| Crystal | System | Method | Remark | Result |
|---|---|---|---|---|
| O-deficient site (V_O) with added F close to the a-La₂O₃/a-SiO₂ interface | a-La₂O₃ side of interface 1, d = 3.1 Å | HSE06 hybrid DFT | one site in one model; a lower structure may be missing; not checked against measurements | binding energy (positive if bound) relative to a free F atom (Fermi level at the VBM of amorphous La2O3) 3.17 eV; binding energy (positive if bound) relative to a free F atom (Fermi level at mid-gap of amorphous La2O3) 5.53 eV |
| O dangling bond (backed by one Si) with added F near the interface of SiO2 on Si(001) (model 3) | a-SiO₂ side of interface 1, d = 5.4 Å | HISS | one site in one model; the site was built around H, so may be tight; a lower structure may be missing; the passivant doesn't stay bonded at the defect; the defect moves or rebonds away from this site; not checked against measurements | binding energy (positive if bound) relative to a free F atom (charge -1 before and after) 2.35 eV; binding energy (positive if bound) relative to a free F atom (Fermi level at the VBM of Si) 2.17 eV; binding energy (positive if bound) relative to a free F atom (Fermi level at mid-gap of Si) 2.35 eV; binding energy (positive if bound) relative to a free F atom (Fermi level at the CBM of Si) 2.35 eV |
| P vacancy with added F near the interface of Al₂O₃ on In-terminated InP(001) | 2.0 Å inside InP from interface 1, the cation-terminated top InP (001) surface capped by Al₂O₃ | r2SCAN meta-GGA | one site in one model; includes a wider rearrangement of the stack; its depth differs with its charge; not checked against measurements | binding energy (positive if bound) relative to a free F atom (charge +1 before and after) 4.44 eV; binding energy (positive if bound) relative to a free F atom (charge 0 before and after) 5.49 eV; binding energy (positive if bound) relative to a free F atom (Fermi level at mid-gap of InP) 5.12 eV; binding energy (positive if bound) relative to a free F atom (Fermi level at the CBM of InP) 5.48 eV |
| a Ga dangling bond (backed by three N) with added F near the interface of HfO2 on GaN(0001) | 0.7 Å into the GaN from interface 1, the Ga face, (0001), of GaN against HfO2 | r2SCAN meta-GGA | one site in one model; the site was built around H, so may be tight; a lower structure may be missing; the passivant also bonds to other atoms; not checked against measurements | binding energy (positive if bound) relative to a free F atom (charge 0 before and after) 5.95 eV; binding energy (positive if bound) relative to a free F atom (Fermi level at the VBM of GaN) 3.76 eV; binding energy (positive if bound) relative to a free F atom (Fermi level at mid-gap of GaN) 4.95 eV; binding energy (positive if bound) relative to a free F atom (Fermi level at the CBM of GaN) 5.95 eV |